{"compound": "bare Co(0001)", "system": "surface Co atom (bonded to 9 Co, and to S of the adsorbate; 0.1 Å above the adsorbate-free surface's top heavy atom; one of 3 alike) beside reacted EtSH (split into C2H5S (on Co) and H (on Co)), coverage 1.19 per nm²", "method": "RPBE ΔSCF on r2SCAN+rVV10 geometries", "remark": "its lab check passed, but had no case like this; other products may be lower; about the mean of a spin-split line", "ΔBE(Co 2p3/2) vs. the substrate peak [eV]": -0.11}
{"compound": "Si-terminated bare CoSi2(111) surface (outermost trilayer Si-Co-Si)", "system": "surface Co atom (bonded to 7 Si, and to I of the adsorbate; 0.5 Å below the adsorbate-free surface's top heavy atom; one of 2 alike) beside reacted SiH2I2 (split into SiH2 (on Co and Si) and 2 × I (on Co and Si)), surface coverage 0.91 nm⁻²", "method": "RPBE ΔSCF on r2SCAN+rVV10 geometries", "remark": "its lab check passed, but had no case like this; other products may be lower", "ΔBE(Co 2p3/2) vs. the substrate peak [eV]": -0.19}
{"compound": "bare RuAl(110)", "system": "Co atom (bonded to 5 C and Co, and to 2 Al and Ru of the surface) of intact adsorbed dicobalt hexacarbonyl tert-butylacetylene, coverage 1.00 per nm²", "method": "r2SCAN ΔSCF on r2SCAN+rVV10 geometries", "remark": "not checked against measurements; at best metastable, as a reacted form is lower; less sure for a transition metal in a compound", "core-level Co 2p3/2 binding-energy shift (relative to Co bonded to 5 C and Co in gaseous CCTBA, after adding the adsorbate-free surface's work function) [eV]": -3.06, "initial-state part of the Co 2p3/2 shift (relative to Co bonded to 5 C and Co in gaseous CCTBA, after adding the adsorbate-free surface's work function) [eV]": -0.78, "final-state (screening) part of the Co 2p3/2 shift (relative to Co bonded to 5 C and Co in gaseous CCTBA, after adding the adsorbate-free surface's work function) [eV]": -2.28}